* 4H-tin(IV) sulfide: PET-OMat-S (machine-learned potential) (remark: doubtful: it includes the strain energy of another functional's geometry) ΔH$_{f}$ -0.4 eV/atom [experiment: SnS2 (P-3m1): formation enthalpy -167.4 kJ/mol (298 K)]
* HfZr$_{2}$CN$_{2}$ in P3m1, trigonal: GGA-PBEsol ΔH$_{f}$ -1.7 eV/atom
* Ca3BPO3 in P63/mmc: SevenNet-0 (machine-learned potential) ΔH$_{f}$ -2.4 eV/atom
* RbPt2S3 in R-3m: MACE-MPA-0 (machine-learned potential) ΔH$_{f}$ -0.7 eV/atom